Computed values

formula; space group; system; measured; method; calculated bandgap [eV]
ZrMo2O8; Pmn21; -2% uniaxial strain along [001]; -; HSE06 hybrid DFT; 4.62
η-AuSn₄; #68; under uniaxial strain of +1.6% in the [100] direction; -; r2SCAN+SOC; 0.00
strontium cadmium oxide (SrCdO₂); #123; using the SrCuO₂ cell parameters; -; WC; 0.00
ordered K₀.₅Na₀.₅LiSe; #99; -; -; HSE06 hybrid DFT; 3.14
intermetallic Mo₃Co; #223; using the Mo₃Al cell parameters; -; r2SCAN meta-GGA; 0.00
Ti₄SiCN₂; #25; -; -; HSE06 hybrid DFT; 0.00
beryllium oxide; #176; at 3 GPa; BeO (adamantine) at ambient pressure: band gap = 10.5 eV (300 K); HSE06 hybrid DFT; 8.36
lanthanum copper carbide (La₂CuC); #71; -; -; HSE06 hybrid DFT; 0.00
Mg3Hf3NiPd5; Cmm2; at 8 GPa; -; HSE12s; 0.00
layered LCO; #166; under uniaxial strain of +3.6% in the [1-100] direction; -; SCAN0; 5.63
potassium tricyanomethanide; #2; -; -; DFT (PBEsol); 3.60
intermetallic PdAuIn₂; #123; at 10 GPa; -; HSE12; 0.00